First-principles data

HSE03 run on La₂Ni₄Sb₂CN in C2/m, monoclinic, uniaxial [010] strain of +1.5% finished: N(E) within ~0.2 eV of EF = 0.432 states/eV per atom, elastic strain energy = 1.373 meV atom⁻¹, uniaxial stress σ (positive in tension) = 1.834 GPa
MS0 run on CuAl5 in P-3m1 finished: N(E) within ~0.2 eV of EF = 0.403 states/eV per atom
HISS run on FePt₂Ni in P4/mmm, tetragonal, (001) in-plane biaxial strain of -1.5% finished: N(E) within ~0.2 eV of EF = 0.209 states/eV per atom, degree of spin polarisation around EF = -20.38 %, maximum local spin moment = 3.753 μ_B
r2SCAN run on Ca₂LiGa₃Al₄ in P4̄m2, tetragonal finished: N(E) within ~0.2 eV of EF = 0.210 states/eV per atom
rev-vdW-DF2 run on WSn₂S₅Se in P3m1, trigonal finished: N(E) within ~0.2 eV of EF = 0.187 states/eV per atom
PBEsol run on dipotassium disulfide in P6₃/mmc, hexagonal, starting prototype: wurtzite finished: N(E) within ~0.2 eV of EF = 3.239 states/eV per atom, avg. Fermi velocity vF = 0.742 10⁵ m/s, energy relative to the P6̄2m phase = 768.0 meV atom⁻¹
optB88-vdW run on BaGaGeF in P4/nmm (remark: doubtful) finished: N(E) within ~0.2 eV of EF = 0.123 states/eV per atom
rev-vdW-DF2 run on Ta₂HfS₂Se₄ in P3m1, trigonal finished: N(E) within ~0.2 eV of EF = 0.619 states/eV per atom
optB86b-vdW run on Ca₂MgAuN in P4/mmm, tetragonal, with the lattice vectors of Ca₂MgZnN finished: N(E) within ~0.2 eV of EF = 0.554 states/eV per atom
LAK run on ScIrRh₂ in P4/mmm, tetragonal finished: N(E) within ~0.2 eV of EF = 0.888 states/eV per atom, avg. Fermi velocity vF = 4.147 10⁵ m/s
r²SCAN+SOC run on KFeTa₂O₆ in Fm3̄m, cubic (remark: not the ground state; doubtful) finished: N(E) within ~0.2 eV of EF = 0.517 states/eV per atom
r²SCAN+SOC run on Pt₅Al in Cmmm, orthorhombic (remark: doubtful: the average over energy may be far from the value at the Fermi level itself, and can even change the other way) finished: N(E) within ~0.2 eV of EF = 0.765 states/eV per atom
PBEsol run on Au2AgPd2Zn2 in C2/m finished: N(E) within ~0.2 eV of EF = 0.290 states/eV per atom, GH = 33.94 GPa, Young's modulus E in the Hill approximation = 94.83 GPa, Hill-averaged Poisson ratio = 0.397, longitudinal sound velocity vl (polycrystalline) = 3.884 km s⁻¹, S-wave velocity of the polycrystalline material = 1.604 km s⁻¹
r2SCAN run on CrPtPd₆ in P4/mmm, tetragonal finished: N(E) within ~0.2 eV of EF = 1.324 states/eV per atom, degree of spin polarisation around EF = 53.57 %, GH = 56.53 GPa, Young's modulus E in the Hill approximation = 153.9 GPa, elastic stiffness c11 = 292.6 GPa, elastic stiffness c12 = 108.0 GPa
r2SCAN run on IrAg2CuAl4 in P3m1, +1.5% biaxial strain in the (0001) plane, other dimensions held finished: N(E) within ~0.2 eV of EF = 0.227 states/eV per atom, elastic strain energy = 6.498 meV atom⁻¹, average in-plane stress (tensile positive) = 4.433 GPa
HSE06 run on RuIr₃ in Pm3̄m, cubic finished: N(E) within ~0.2 eV of EF = 0.623 states/eV per atom
HSE06 run on NbMoAuAl5 in Pmm2 finished: N(E) within ~0.2 eV of EF = 0.254 states/eV per atom, GH = 95.30 GPa, Young's modulus E in the Hill approximation = 235.9 GPa, Hill-averaged Poisson ratio = 0.238, longitudinal sound velocity vl (polycrystalline) = 6.312 km s⁻¹, S-wave velocity of the polycrystalline material = 3.701 km s⁻¹
r2SCAN run on SrFeAl2 in Cmcm (remark: not the ground state) finished: N(E) within ~0.2 eV of EF = 0.541 states/eV per atom, degree of spin polarisation around EF = -14.57 %, maximum local spin moment = 2.452 μ_B
r²SCAN+D3(BJ) run on Ag₂SnSbSe₄ in P2/m, monoclinic, ε_biax = -3.6% in the (001) plane, all other strains zero finished: N(E) within ~0.2 eV of EF = 0.186 states/eV per atom
PBEsol run on GdHgGa in P63/mmc, +2% uniaxial strain along [1-100] finished: N(E) within ~0.2 eV of EF = 0.620 states/eV per atom, degree of spin polarisation around EF = -22.75 %, maximum local spin moment = 6.895 μ_B, elastic strain energy = 3.144 meV atom⁻¹, uniaxial stress σ (positive in tension) = 2.371 GPa
r²SCAN+SOC run on titanium in Pm3̄n, cubic finished: N(E) within ~0.2 eV of EF = 1.550 states/eV per atom, maximum local spin moment = 0.672 μ_B, largest orbital moment magnitude on any atom = 0.008 μ_B
PBEsol run on PtAl₄Sn in P4/mmm, tetragonal finished: N(E) within ~0.2 eV of EF = 0.268 states/eV per atom
r²SCAN+SOC run on Ti₃Sn in Pm3̄m, cubic, (110) in-plane biaxial strain of -2.4% finished: N(E) within ~0.2 eV of EF = 1.220 states/eV per atom, elastic strain energy = 16.74 meV atom⁻¹, average in-plane stress (tensile positive) = -6.372 GPa
r2SCAN run on W3Au in Pm-3n, -0.8% uniaxial strain along [111] (remark: doubtful) finished: N(E) within ~0.2 eV of EF = 0.592 states/eV per atom
r2SCAN run on CrZn in P4/mmm, tetragonal (remark: not the ground state; doubtful) finished: N(E) within ~0.2 eV of EF = 0.683 states/eV per atom, avg. Fermi velocity vF = 3.767 10⁵ m/s
r2SCAN run on ordered EuZnSi₀.₅Ge₀.₅ in P6̄m2, hexagonal (remark: doubtful: the average over energy may be far from the value at the Fermi level itself, and can even change the other way) finished: N(E) within ~0.2 eV of EF = 1.409 states/eV per atom
r²SCAN-L run on Y₃NiIn₅ in P6̄2m, hexagonal finished: N(E) within ~0.2 eV of EF = 0.364 states/eV per atom
r2SCAN run on MoC₂ in P6/mmm, hexagonal, with the lattice vectors of MoB₂ finished: N(E) within ~0.2 eV of EF = 0.682 states/eV per atom, avg. Fermi velocity vF = 6.116 10⁵ m/s
rMS-RPBEl run on BaAu₂Al₂ in C2/m, monoclinic, at 0.5 GPa finished: N(E) within ~0.2 eV of EF = 0.605 states/eV per atom
PBEsol run on Mg2Y3 in P4/mmm, at 1.5 GPa finished: N(E) within ~0.2 eV of EF = 1.260 states/eV per atom
PBEsol run on NiIn₄Ag in P4/mmm, tetragonal, ε_biax = +1.5% in the (001) plane, all other strains zero finished: N(E) within ~0.2 eV of EF = 0.418 states/eV per atom, elastic strain energy = 4.018 meV atom⁻¹, average in-plane stress (tensile positive) = 2.176 GPa
TPSS run on Sn₂GeTe₆ in P3̄m1, trigonal finished: N(E) within ~0.2 eV of EF = 0.600 states/eV per atom